Simulation summary

rev-vdW-DF2 gives the band of the O-H stretch of hydrogen-bonded OH bonded to Hf and Si (one mode per cell) at the reacting site before the step O-HfCl3* + glycol → O-HfCl2(OCH2CH2OH)* + HCl (earlier: HfCl4 binds at O-H and loses Cl as HCl) on α-cristobalite SiO2(101) surface with 4.9 single silanol groups per nm² (cell covering 1.6 square nanometres) an average bond length for the stretching mode of 0.990 Å.
PBEsol predicts that the band of the O-H stretch of weakly hydrogen-bonded OH bonded to Ga and In (one mode per cell) at the reacting site after the step O-H* + Si2Cl6 → O-Si(SiCl3)Cl2* + HCl (SiCl3 = trichlorosilyl) on a-InGaZnO4 terminated by OH at an areal density of 6.9 nm⁻² (cell covering 1.2 square nanometres) (remark: one small patch, and a learned potential made the glass; the product may have lower forms) has an average bond length for the stretching mode of 0.982 Å.